First-principles data

According to r2SCAN+U, BeVF4 (Cmcm, orthorhombic) has a calculated least direct gap of 3.57 eV.
At the r2SCAN+D4 level, (H3O)SiH3F2 (P1, triclinic) shows a formation energy of -1.1 eV/atom.
At the DFT-PBE level, Sc7As3 (P63mc) shows a density of 4.25 g/cm³, an energy above competing phases of 13 meV/atom, a cohesive energy of 4.66 eV/atom and a states at Fermi level of 0.86 per eV per atom. In the lab, Sc7As3 (tetragonal, I4/mcm) shows a density of 4.31 g/cm³ (X-ray density, X-ray diffraction).
According to DFT-r2SCAN, GdSi3 (Pm-3m, cubic) has a net magnetic moment of 0.0 μB/atom.